DFT results

Within DFT-LDA, Bi incorporated on the Zn sublattice in Mg2ZnO3 (space group P4/mmm, no. 123) (on 1 of 8 sublattice sites) (remark: doubtful: it includes the strain energy of another functional's geometry) is found to have a substitution energy of 5.83 eV. Within HSE06 hybrid DFT, the D022 niobium trialuminide (100) surface (7.6 Å thick film) is found to have a density of states within about 0.2 eV of the Fermi level of 0.326 states/eV per atom.